Computed values

hydroxylated α-Al2O3(0001) with 15.3 bridging OH/nm², reaction O-AlMe(OiPr)* + O3 → O-Al(OiPr)(CH2-OOOH)* (oxidant's insertion; following O-H* + AlMe2(OiPr) → O-AlMe(OiPr)* + CH4; the grafted Al is bonded to one O and one OH of the surface), cell cross-section 1.37 nm² parallel to the surface by r²SCAN+rVV10 (remark: an electron probably moves on adsorption; its electronic state is in doubt; the surface has already gained unpaired spins) => ZPE contribution to the adsorption energy of the precursor state before reaction -0.02 eV
SiO2/Si0.5Ge0.5(001) stack with the Si0.5Ge0.5 coherently strained to silicon, Si dangling bond (backed by two Si and one Ge, a centre of the Pb family) (charge -1; 0.7 Å into the Si0.5Ge0.5 from the interface; nearest its centre are Si at 0.0 Å, Si at 2.3 Å and Si at 2.3 Å) in a stack by PBEsol on HSE06 geometries (remark: atoms' shifts narrowly missed their lab check; one small model of the interface; the alloy is an ordered stand-in) => initial-state Si 2p BE shift due to the defect for the atom with the lower of 2 distinct values 4.1 Å from its center -0.38 eV, initial-state Si 2p core-level shift (CLS) in binding energy due to the defect for a single atom at 4.1 Å from its centre (higher in value of 2 inequivalent sites there) -0.26 eV, defect-induced initial-state ΔE_B(Si 2p) for one atom at a distance of 4.2 Å from the defect center -0.32 eV, defect-induced initial-state ΔE_B(Ge 2p) for one atom at a distance of 4.2 Å from the defect center -0.35 eV
(010) YF3 with one additional YF3 unit, reaction Y(hfac)* + F* + Hhfac(g) → Y(hfac)2* + HF(g) at the added Y atom (originally bonded to 6 F), simulation cell with a 1.66 nm² cross-section parallel to the surface by HSE06-D3(BJ)//r²SCAN+rVV10 (remark: not checked against measurements) => ΔE of ligand uptake -0.06 eV
indium gallium zinc oxide (InGaZnO4) (P2/m), N_{O}–Sn_{Ga} complex, cations ordered, O site, first shell of 2 Ga + 2 Zn with mean distance 2.03 Å, m_tot = 1 μB at q = +1 and 0 μB at q = 0, metastable (not lowest-energy) state at q = 0 by HISS (remark: such values missed their lab check) => Franck–Condon relaxation energy in charge state +1 after a vertical transition from charge state 0 1.21 eV, dimensionless Huang–Rhys coupling constant S for the defect relaxing in charge state +1 from its charge 0 geometry 41, effective vibrational quantum ħΩ at charge +1 along the generalized coordinate Q between charge states +1 and 0 25 meV, Franck–Condon relaxation energy in charge state 0 after a vertical transition from charge state +1 1.30 eV, dimensionless Huang–Rhys coupling constant S for the defect relaxing in charge state 0 from its charge +1 geometry 40, effective vibrational quantum ħΩ at charge 0 along the generalized coordinate Q between charge states +1 and 0 29 meV